Compound & Symmetry & Theory & Mean free path of electrons at 300 K in r2SCAN [nm] \\
\hline
Sc$_{2}$NH$_{2}$ & No. 164 & phonons alone in r2SCAN, at 300 K & 6.6 \\